First-principles data

Q: What does r²SCAN give for pyrite-type RhSe$_{2}$ (space group Pa$\bar{3}$)?
A: The K$_{0}$ is 123 GPa.

Q: What does r²SCAN give for intermetallic HfFe$_{2}$Be$_{3}$ (space group P6/mmm)?
A: The K$_{0}$ is 136 GPa.

Task: estimate the r2SCAN+U result for TiFe$_{2}$SrBa$_{2}$O$_{8}$ (space group P4/mmm).
Answer: calculated bandgap 2.0 eV

Q: What does r²SCAN give for sodium uranium vanadium oxide (NaUVO$_{6}$) (space group P2$_{1}$/c)?
A: The E$_{form}$ is -2.9 eV per atom.

Q: What does r²SCAN give for ordered BaHf$_{0.5}$Zr$_{0.5}$O$_{3}$ (space group Fm$\bar{3}$m)?
A: The magnetization M is 0.0 μB per atom.

Q: What does r²SCAN give for intermetallic Mo$_{2}$Pd (space group C2/m)?
A: The K$_{0}$ is 236 GPa.

Task: estimate the r²SCAN result for intermetallic ScCu$_{4}$Zn (space group F$\bar{4}$3m).
Answer: mean E$_{vac}$ for a set of vacancies 1.30 eV

Task: estimate the r²SCAN result for a neutral Cu vacancy in ReTi$_{2}$Cu$_{6}$Cs$_{3}$Te$_{4}$Se$_{8}$ (space group P1).
Answer: change in total cell magnetization due to one vacancy 0.93 Bohr magnetons